Calculated properties

Q: What does r2SCAN+rVV10 give for AlCl3 adsorbed on a full inhibitor layer of (dimethylamino)trimethylsilane (bound by SiMe3(NMe2) → SiC5H14N* + ½ H2; 1.9 per nm²) on clean (0001) surface of ruthenium (1.57 nm² cell) (remark: the inhibitors move aside, over an unknown barrier)?
A: The nearest-neighbor distance from the molecule's Al to inhibitor N is 1.99 Å, the precursor Al height above the top non-hydrogen atom of the undisturbed layer is 1.3 Å and the adsorbate net charge from Bader analysis is -0.03 e.